DFT results

According to HSE06, cubic Sc-Fe-Au compound ScFe4Au (F-43m, no. 216) (remark: without LO-TO splitting) has a highest phonon wavenumber at q = 0 (without LO–TO splitting) of 350 cm^-1. According to N12, InTe (Fm-3m) (remark: without LO-TO splitting) has a highest phonon wavenumber at q = 0 (without LO–TO splitting) of 73 cm^-1. At the r²SCAN level, tetragonal Ca2SbBr (P4/mmm, no. 123) (remark: without LO-TO splitting) shows a highest phonon wavenumber at q = 0 (without LO–TO splitting) of 203 cm^-1. According to GGA-PBEsol, orthorhombic Ba3SnS4 (barium tin sulfide) (Pmm2, no. 25) (pressurized to 6 GPa) (remark: without LO-TO splitting) has a highest phonon wavenumber at q = 0 (without LO–TO splitting) of 283 cm^-1. According to GGA-PBEsol, CoPt8 (I4/mmm) (remark: without LO-TO splitting) has a highest phonon wavenumber at q = 0 (without LO–TO splitting) of 186 cm^-1. According to PET-OMat-S+D3(BJ) (machine-learned potential), trigonal Ca2SCl2 (P-3m1, no. 164) (remark: without LO-TO splitting) has a highest phonon wavenumber at q = 0 (without LO–TO splitting) of 291 cm^-1. According to r²SCAN, orthorhombic Nb-Cu-Ni compound NbCuNi6 (Cmmm, no. 65) (-3% (001) biaxial strain) (remark: without LO-TO splitting) has a highest phonon wavenumber at q = 0 (without LO–TO splitting) of 307 cm^-1. At the HSE06 level, monoclinic InAl2GaBAs5 (Cm, no. 8) (+1% (001) biaxial strain) (remark: without LO-TO splitting) shows a highest phonon wavenumber at q = 0 (without LO–TO splitting) of 600 cm^-1.